Within r²SCAN, tantalum(III) nitride in P-62m (ε-phase, tensile loading axis [0001], lateral and shear stresses relaxed) (remark: past the first instability in r2SCAN) is found to have a strain energy (at 35% tensile strain) of 1298.6 meV/atom, a strain energy (at 37.5% tensile strain) of 1425.7 meV/atom and a strain energy (at 40% tensile strain) of 1550.4 meV/atom.

hafnium(IV) carbide in Fm-3m (stretched along [100], otherwise unconstrained) was studied in r²SCAN, where its strain energy (at 1% tensile strain) equals 1.8 meV/atom, its strain energy (at 2.5% tensile strain) equals 10.9 meV/atom, its strain energy (at 5% tensile strain) equals 39.8 meV/atom and its strain energy (at 7.5% tensile strain) equals 81.7 meV/atom.

vanadium(IV) carbide in Fm-3m (stretched along [100], otherwise unconstrained) was studied in r²SCAN (remark: past the first instability in r2SCAN), where its strain energy (at 5% tensile strain) equals 34.8 meV/atom, its strain energy (at 7.5% tensile strain) equals 71.3 meV/atom, its strain energy (at 10% tensile strain) equals 115.4 meV/atom, its strain energy (at 12.5% tensile strain) equals 164.5 meV/atom, its strain energy (at 15% tensile strain) equals 216.0 meV/atom and its strain energy (at 17.5% tensile strain) equals 268.2 meV/atom.

indium monoarsenide in F-43m (stretched along [210], otherwise unconstrained) was studied in r²SCAN, where its strain energy (at 1% tensile strain) equals 0.6 meV/atom, its strain energy (at 2.5% tensile strain) equals 3.6 meV/atom, its strain energy (at 5% tensile strain) equals 14.2 meV/atom, its strain energy (at 7.5% tensile strain) equals 31.3 meV/atom, its strain energy (at 10% tensile strain) equals 54.4 meV/atom and its strain energy (at 12.5% tensile strain) equals 82.6 meV/atom.

zirconium(IV) oxide in P21/c (baddeleyite-type, a < b < c setting, β = 99°, fully relaxed uniaxial tension in the [001] direction) was studied in r²SCAN (remark: past the peak, where the crystal may have given way), where its strain energy (at 8.4% tensile strain) equals 54.7 meV/atom.

elemental ruthenium in Fm-3m (pure shear stress on the (111) plane in the [1-10] direction) was studied in r²SCAN, where its strain energy (at 1.4% shear strain) equals 1.3 meV/atom, its strain energy (at 3.5% shear strain) equals 7.9 meV/atom and its strain energy (at 7% shear strain) equals 31.6 meV/atom.

Within r²SCAN, strontium difluoride in Fm-3m (fluorite structure, (001)[110] shear, other stress components relaxed) is found to have a strain energy (at 21% shear strain) of 68.0 meV/atom.

Within r²SCAN, boron monoarsenide in F-43m ((111) equi-biaxial tensile straining with free Poisson relaxation perpendicular to the plane) is found to have a strain energy (at 24% biaxial strain) of 980.7 meV/atom.

Ordered Os-for-Cu substitution (1 per 16 Cu sites) in copper in Fm-3m (neutral Cu15Os cell of space group Im-3m, uniaxial tension along [110], other stress components relaxed) was studied in r²SCAN (remark: run without spin, though a magnetic state lies lower at the highest stress), where its strain energy (at 1% tensile strain) equals 0.5 meV/atom, its strain energy (at 2.5% tensile strain) equals 3.0 meV/atom, its strain energy (at 5% tensile strain) equals 10.2 meV/atom, its strain energy (at 6.2% tensile strain) equals 14.6 meV/atom, its strain energy (at 6.7% tensile strain) equals 16.2 meV/atom and its strain energy (at 7.5% tensile strain) equals 19.0 meV/atom.

diplatinum silicide in I4/mmm (stretched along [001], otherwise unconstrained) was studied in r²SCAN (remark: past the first instability in r2SCAN), where its strain energy (at 47.5% tensile strain) equals 1043.4 meV/atom.

Within r²SCAN, barium zirconium oxide in Pm-3m (cubic perovskite, uniaxial tension along [111], lateral stresses relaxed) (remark: past the first instability in r2SCAN) is found to have a strain energy (at 22.5% tensile strain) of 410.1 meV/atom, a strain energy (at 25% tensile strain) of 492.5 meV/atom, a strain energy (at 27.5% tensile strain) of 579.8 meV/atom, a strain energy (at 30% tensile strain) of 671.6 meV/atom, a strain energy (at 32.5% tensile strain) of 767.5 meV/atom and a strain energy (at 35% tensile strain) of 866.9 meV/atom.

Within r²SCAN, lanthanum sesquioxide in P-3m1 (A-type structure, pulled in tension along [2-1-10], other stress components fully relaxed) (remark: past the first instability in r2SCAN) is found to have a strain energy (at 7.5% tensile strain) of 23.3 meV/atom, a strain energy (at 10% tensile strain) of 40.6 meV/atom, a strain energy (at 12.5% tensile strain) of 62.1 meV/atom, a strain energy (at 15% tensile strain) of 87.5 meV/atom, a strain energy (at 17.5% tensile strain) of 116.2 meV/atom and a strain energy (at 20% tensile strain) of 147.8 meV/atom.

tantalum disilicide in P6222 (C40 structure, (11-20)[0001] shear, all other stress components relaxed) was studied in r²SCAN, where its strain energy (at 22.8% shear strain) equals 286.6 meV/atom and its strain energy (at 24.5% shear strain) equals 299.6 meV/atom.

nickel monoaluminide in Pm-3m (pure shear stress on the (110) plane in the [1-10] direction) was studied in r²SCAN, where its strain energy (at 1.4% shear strain) equals 0.3 meV/atom, its strain energy (at 3.5% shear strain) equals 1.8 meV/atom, its strain energy (at 7% shear strain) equals 7.1 meV/atom, its strain energy (at 10.5% shear strain) equals 15.4 meV/atom, its strain energy (at 14% shear strain) equals 26.3 meV/atom and its strain energy (at 17.5% shear strain) equals 39.3 meV/atom.